Computed values

crystal  symmetry  theory  result
FeCu2Ba2F12  P-1  r2SCAN+U  hole mass along an axis tilted 17° from [11−1] 3.2 mₑ; hole mass along an axis tilted 4° from [1−11] 5.2 mₑ
HgZnS2  Pmn21  DFT-r2SCAN  hole mass along the a-axis 0.24 mₑ; hole effective mass along the c axis 1.9 mₑ; b-axis hole effective mass 1.9 mₑ